densified vitreous SiO$_2$, reaction Si-O + H2 → Si-H + H-O of one molecule with one Si-O bond, one representative site, d(Si–O) = 1.63 Å, ∠Si–O–Si = 131°, attacked Si bound to 4 O, leaving O to 2 Si by PBE0-D3(BJ) on r2SCAN+rVV10 geometries (remark: not checked against measurements; the glass is a bond-switching model) => encounter complex energy relative to the infinitely separated molecule and glass -0.03 eV
a-SiC:H (42 at.% H, Si$_{40}$C$_{44}$H$_{60}$), reaction Si-CH3 + CH3OH → Si-OCH3 + CH4 of one molecule with one Si-CH3 bond, one representative site: d(Si–C) = 1.86 Å, attacked Si neighbors 4 C, leaving C neighbors 3 H + 1 Si, ∠Si–C–X = 107°, 113°, 114° from this bond by r2SCAN+rVV10 (remark: not checked against measurements; the glass is a bond-switching model) => encounter complex energy relative to the infinitely separated molecule and glass 0.24 eV
ZrO$_2$ (amorphous), reaction Zr-O + H2S → Zr-SH + H-O of one molecule with one Zr-O bond, for one representative 2.18 Å Zr–O bond, attacked Zr coordinated by 7 O, leaving O by 3 Zr, at 102° and 103° to the breaking bond by r2SCAN on r2SCAN+rVV10 geometries (remark: not checked against measurements; a learned potential made the glass; other bonds change too; the search is unsure in glasses with a metal) => encounter complex energy relative to the infinitely separated molecule and glass 3.97 eV
HfSiO$_4$ (amorphous), reaction Si-O + NH3 → Si-NH2 + H-O of one molecule with one Si-O bond, one representative site, d(Si–O) = 1.62 Å, ∠Si–O–Si = 138°, attacked Si bound to 4 O, leaving O to 2 Si by r2SCAN on r2SCAN+rVV10 geometries (remark: not checked against measurements; a learned potential made the glass; other bonds change too; the search is unsure in glasses with a metal) => encounter complex energy relative to the infinitely separated molecule and glass 0.13 eV
amorphous Na2Si2O5, reaction Si-O + HF → Si-F + H-O of one molecule with one Si-O bond, at one 1.57 Å bond picked for a low transition state, with the attacked Si bonded to 4 O, and the leaving O to 1 Si and 3 Na at angles of 94°, 99° and 127° to the bond by rev-vdW-DF2 on r2SCAN+rVV10 geometries (remark: not checked against measurements; a learned potential made the glass; other bonds change too; the search is unsure in glasses with a metal) => encounter complex energy relative to the infinitely separated molecule and glass -0.74 eV
amorphous Ta3N5, reaction Ta-N + NH3 → Ta-NH2 + H-N of one molecule with one Ta-N bond, at one 1.97 Å bond picked for a low transition state, with the attacked Ta bonded to 5 N, and the leaving N to 3 Ta at angles of 100° and 135° to the bond by PBE0-D3(BJ) on r2SCAN+rVV10 geometries (remark: not checked against measurements; a learned potential made the glass; other bonds change too; the search is unsure in glasses with a metal) => encounter complex energy relative to the infinitely separated molecule and glass -0.40 eV
Hf$_2$Si$_2$O$_5$N$_2$ (amorphous), reaction Hf-O + NH3 → Hf-NH2 + H-O of one molecule with one Hf-O bond, one site chosen for a low-lying TS, d(Hf–O) = 2.02 Å, ∠Hf–O–Hf = 104°, 6 O on the attacked Hf, 2 Hf on the leaving O by r2SCAN+rVV10 (remark: not checked against measurements; a learned potential made the glass; other bonds change too; the search is unsure in glasses with a metal; includes a lasting rearrangement of the glass) => encounter complex energy relative to the infinitely separated molecule and glass -0.52 eV